Calculated properties

Compound  Symmetry  Theory  Remark  Formation energy [eV per atom]
Sr₂GaTaO₆ (strontium gallium tantalate)  P4/mcc  LDA  doubtful: it includes the strain energy of another functional's geometry  -3.1
Cr5B2P  I4/mcm  PBE  -  -0.5
Sc₂ZnSe₄  Fd-3m  LDA  doubtful: it includes the strain energy of another functional's geometry  -1.4
hexagonal Ni2In  P63/mmc  PBEsol  -  -0.1
PbZnTe2  R-3m  LDA  -  -0.2
TaWSe2S2  P3m1  PBE+D3(BJ)  -  -0.8
SnSi4Ge5  I-4m2  PET-OMAD-S (machine-learned potential)  -  0.0
EuZrC₄  C2/m  r²SCAN  doubtful: it includes the strain energy of another functional's geometry  -0.3
WGeSiO₆  P2  PBE  -  -2.0
TiPb2C3  P3m1  PBE  doubtful: it includes the strain energy of another functional's geometry  1.3
Ta₄CN  P-3  PBE+rVV10L  doubtful: it includes the strain energy of another functional's geometry  -0.8
Ba₂LaPO₆  Fm-3m  WC  -  -2.9
Ba4VRuO8  P4/mmm  PBE+U  -  -2.7
Hg₇S₄Se₃  R3m  optB88-vdW  -  -0.4
HfNbO₄  R-3m  r²SCAN  -  -3.1
InAgO  Pma2  rev-vdW-DF2  -  -0.4